Calculated properties

Al4AsGa2Sb5 (Pmm2) by PBEsol -> Voigt–Reuss–Hill shear modulus 30.90 GPa, Young's modulus (Voigt–Reuss–Hill average) 78.16 GPa, Poisson's ratio νH in the Hill approximation 0.265, Vickers hardness HV from an empirical formula 4.666 GPa, longitudinal wave speed cL in a polycrystal 4.580 km s⁻¹
Cd2Hg4Se3Te3 (P3m1) by r²SCAN -> Voigt–Reuss–Hill shear modulus 13.76 GPa, Young's modulus (Voigt–Reuss–Hill average) 37.42 GPa, elastic stiffness constant C11 67.61 GPa, elastic stiffness constant C12 35.44 GPa, elastic stiffness constant C13 30.59 GPa, elastic stiffness constant C33 71.51 GPa